Simulation summary

crystal, system, method, remark, result
"GaN(10-10) with F on all top-layer Ga sites and H on all top-layer N sites, one atom per site", "recoil ejection of NH from the surface, NH launched as a whole along the outward normal, its N having 3 bonds to surface Ga and lying 1.60 Å below the outermost atom, 0.99 nm² surface cell, T = 0 K", RPBE on r2SCAN geometries, not checked against measurements, ΔE for removal of neutral NH to infinity (all atoms frozen) 5.87 eV
"initially bare Cu(111), then modified (added N: 9.1 per nm²)", "recoil ejection of N from the surface, kick along the outward normal to the N atom, which has 3 N-Cu bonds to the surface and is outermost, 0.66 nm² cell at 0 K", PBEsol on r2SCAN geometries, the same calculation in r2SCAN missed its lab check on differences between elements' cohesive energies, "E_removal (neutral N to infinite separation, unrelaxed) 6.24 eV"
HF-modified (6.9 nm⁻²) reconstructed a-InGaZnO4 surface with OH, "recoil ejection of GaF2 from the surface, GaF2 launched as a whole along the outward normal, its Ga having 2 bonds to surface O and lying 1.08 Å below the outermost atom, 1.16 nm² surface cell, T = 0 K", r2SCAN+rVV10 on r2SCAN geometries, not checked against measurements; a learned potential made the glass, ΔE for removal of neutral GaF2 to infinity (all atoms frozen) 7.22 eV
pristine Al(111) after an uptake of 10.9 O atoms nm⁻², "recoil ejection of Al from the surface, surface-normal outward recoil, Al with 9 Al-Al / 3 Al-O bonds to the surface, 0.68 Å below the topmost atom, lateral cell 0.83 nm², 0 K", r²SCAN, this method missed its lab check on differences between elements' cohesive energies, "E_removal (neutral Al to infinite separation, unrelaxed) 8.03 eV"
"Si3N4(10-10) (β), bare then modified, 2 N ⟶ 3 O at 6.0 nm⁻²", "recoil ejection of SiO3 from the surface, SiO3 with its shared ligands kicked outward normal to the surface, its Si bonded to 1 surface O atoms and its O atoms making 3 bonds to surface Si, Si 2.42 Å under the uppermost atom, 1.32 nm², 0 K", RPBE on r2SCAN geometries, not checked against measurements, ΔE for removal of neutral SiO3 to infinity (all atoms frozen) 18.00 eV
"hydroxylated anatase TiO2(001), with 4.7 terminal OH per nm²", "recoil ejection of OH from the surface, center-of-mass impulse on OH along the outward normal, with its O atom 0.75 Å below the highest atom and 1 O-Ti bond to the substrate, cell area 1.28 nm², T = 0 K", HSE06 on r2SCAN geometries, not checked against measurements, ΔE for removal of neutral OH to infinity (all atoms frozen) 4.89 eV
"Ir(111), with a quarter layer of O in fcc hollows (2×2)", "recoil ejection of O from the surface, topmost O, bonded to 3 Ir atoms of the slab, initial velocity along the outward normal, 1.02 nm² supercell, T = 0 K", r2SCAN+rVV10 on r2SCAN geometries, the same calculation in r2SCAN missed its lab check on differences between elements' cohesive energies, "E_removal (neutral O to infinite separation, unrelaxed) 4.91 eV"
"monolayer of MoS2, then modified (added F: 2.9 per nm²)", "recoil ejection of F from the surface, kick along the outward normal to the F atom, which has 1 F-Mo bond to the surface and is outermost, 1.40 nm² cell at 0 K", HSE06 on r2SCAN geometries, not checked against measurements, "E_removal (neutral F to infinite separation, unrelaxed) 4.39 eV"
(110) face of In0.5Ga0.5As with no adsorbed species, "recoil ejection of In from the surface, recoil of an In lying 0.71 Å below the topmost atom (3 In-As bonds to the surface) at 50° to the outward normal, random open azimuth, 1.46 nm² supercell at 0 K", RPBE on r2SCAN geometries, not checked against measurements, "E_removal (neutral In to infinite separation, unrelaxed) 4.43 eV"
"Si(110), with one H on each top Si atom, then modified (H replaced by F: 2.4 per nm²)", "recoil ejection of F from the surface, kick along the outward normal to the F atom, which has 1 F-Si bond to the surface and is outermost, 1.25 nm² cell at 0 K", RPBE on r2SCAN geometries, the same calculation in r2SCAN missed its lab check on differences between elements' cohesive energies, "E_removal (neutral F to infinite separation, unrelaxed) 5.56 eV"
(100)-oriented TiN with 11.2 × 10¹⁴ oxygen atoms/cm² added to its bare surface, "recoil ejection of O from the surface, topmost O, bonded to 2 Ti atoms of the slab, initial velocity along the outward normal, 0.71 nm² supercell, T = 0 K", r²SCAN, not checked against measurements, "E_removal (neutral O to infinite separation, unrelaxed) 8.61 eV"
bare hexagonal La2O3(0001), "recoil ejection of O from the surface, topmost O, bonded to 3 La atoms of the slab, initial velocity along the outward normal, 1.20 nm² supercell, T = 0 K", RPBE on r2SCAN geometries, not checked against measurements; may be of another electronic state than r2SCAN's, "E_removal (neutral O to infinite separation, unrelaxed) 9.39 eV"